When chalcopyrite AlCuS2 is calculated with WC, the computed Eg (direct) is 1.729 eV. In experiments on it, the band gap is 3.49 eV (chalcopyrite).